Simulation summary

Within r²SCAN+rVV10, Ca<sub>6</sub>S<sub>5</sub> in No. 12 is found to have a F<sub>vib</sub> including zero-point energy at 50 K of 36 meV per atom, a F<sub>vib</sub> including zero-point energy at 100 K of 34 meV per atom, a F<sub>vib</sub> including zero-point energy at 200 K of 20 meV per atom, a F<sub>vib</sub> including zero-point energy at 298 K of -5 meV per atom, a F<sub>vib</sub> including zero-point energy at 600 K of -123 meV per atom and a F<sub>vib</sub> including zero-point energy at 1000 K of -339 meV per atom.
ZnTiO3 in Cmc21 was studied in DFT-r2SCAN, where its Fröhlich α for holes equals 3.7 and its electron polaron coupling constant α equals 5.2.
Within HSE06 with spin–orbit coupling, AlTlSe<sub>2</sub> in No. 140 is found to have a Seebeck coefficient at zero doping and T = 600 K of -185 μV K⁻¹ and a Seebeck coefficient at zero doping and T = 900 K of -144 μV K⁻¹.
Al<sub>2</sub>BiS<sub>4</sub> in No. 126 was studied in DFT-r2SCAN, where its max. polar LO freq. equals 528 cm-1.
titanium(III) sulfate in No. 2 was studied in r²SCAN+U, where its nearest-neighbour bond length d(S–O) equals 1.46 Å and its nearest-neighbour bond length d(Ti–O) equals 1.99 Å.
AlTeO<sub>3</sub>F in No. 14 (300 K) was studied in DFT-r2SCAN, where its median phonon mean free path for heat conduction equals 55 nm, its κ-weighted median phonon speed equals 2.9 km s⁻¹ and its median relaxation time τ of the heat carriers equals 17 ps.
Within DFT-r2SCAN, Ba2CaB6O12 in R-3 is found to have a largest phonon frequency in the Brillouin zone of 1542 cm-1, a mean phonon frequency of 574 cm-1, a Debye temperature from the mean phonon frequency of 1101 K, a largest phonon DOS gap of 185 cm-1, a zero-point vibrational energy of 106.7 meV per atom and a specific isochoric heat capacity c<sub>v</sub> at T = 298 K of 0.550 J/(g K).
Within r²SCAN with spin–orbit coupling, hole carriers in PbGeP<sub>2</sub>O<sub>8</sub> in No. 15 is found to have a thermopower S with 1e+18 carriers/cm³ at 600 K of 698 μV K⁻¹, a thermopower S with 1e+19 carriers/cm³ at 600 K of 500 μV K⁻¹, a thermopower S with 1e+20 carriers/cm³ at 600 K of 304 μV K⁻¹ and a thermopower S with 1e+21 carriers/cm³ at 600 K of 128 μV K⁻¹.
Conduction electrons in AlIn<sub>2</sub>Sb<sub>3</sub> in No. 119 was studied in r²SCAN with spin–orbit coupling (remark: The undoped crystal's own electrons and holes change the coefficient by 10 μV/K or more up to 10¹⁸ per cm³ at 900 K, and the second set's often at heavier doping and lower temperature too. Those values hang on the gap, and on giving electrons and holes the same relaxation time. r2SCAN usually makes a gap too narrow. HSE06 gives these bands a gap of 0.70 eV), where its thermopower S with 1e+18 carriers/cm³ at 300 K equals -125 μV K⁻¹, its thermopower S with 1e+19 carriers/cm³ at 300 K equals -64 μV K⁻¹ and its thermopower S with 1e+20 carriers/cm³ at 300 K equals -88 μV K⁻¹.
Within PBEsol with spin–orbit coupling, Hf<sub>2</sub>PSe<sub>2</sub> in No. 166 is found to have an electron-phonon coupling parameter λ<sub>ep</sub> of 0.39, a share of the total EPC constant due to the three lowest-frequency phonon branches of 36 %, a critical temperature for superconductivity of 0.20 K, a superconducting Tc from anisotropic theory of 0.22 K, a T<sub>c</sub>^McMillan of 0.23 K and a Tc (Allen-Dynes) of 0.23 K.
Ni<sub>4</sub>ZnO<sub>5</sub> in No. 12 (600 K) was studied in r²SCAN+U, where its phonon frequency at which cumulative κ<sub>lat</sub> reaches 50% of the total equals 78 cm-1 and its phonon frequency at which cumulative κ<sub>lat</sub> reaches 90% of the total equals 247 cm-1.
Within r²SCAN+U, Mn<sub>6</sub>Mg<sub>4</sub>BaO<sub>15</sub> in No. 229 is found to have a F<sub>vib</sub> including zero-point energy at 50 K of 68 meV per atom, a F<sub>vib</sub> including zero-point energy at 100 K of 67 meV per atom, a F<sub>vib</sub> including zero-point energy at 200 K of 59 meV per atom, a F<sub>vib</sub> including zero-point energy at 298 K of 45 meV per atom, a F<sub>vib</sub> including zero-point energy at 600 K of -35 meV per atom and a F<sub>vib</sub> including zero-point energy at 1000 K of -196 meV per atom.
Within DFT-r2SCAN, K<sub>3</sub>Ge(OH)S<sub>3</sub>·H<sub>2</sub>O in No. 2 is found to have a static dielectric constant of 8.4.
Within r²SCAN+U, SrFe2(SeO3)4 in P2/m is found to have a mean force-constant self-term for Sr of 79 N/m, a mean force-constant self-term for Fe of 236 N/m, a mean force-constant self-term for Se of 540 N/m and a mean force-constant self-term for O of 224 N/m.
Within DFT-r2SCAN, Fe<sub>3</sub>V<sub>2</sub>Ge<sub>2</sub> in No. 160 (300 K) is found to have a phonon frequency at which cumulative κ<sub>lat</sub> reaches 50% of the total of 102 cm-1 and a phonon frequency at which cumulative κ<sub>lat</sub> reaches 90% of the total of 245 cm-1.
Within r²SCAN+U and HSE06, NbHfCrO<sub>6</sub> in No. 102 is found to have an elastic constant C<sub>11</sub> of 285 GPa, an elastic constant C<sub>12</sub> of 197 GPa, an elastic constant C<sub>13</sub> of 156 GPa, an elastic constant C<sub>33</sub> of 463 GPa, an elastic constant C<sub>44</sub> of 109 GPa and an elastic constant C<sub>66</sub> of 218 GPa.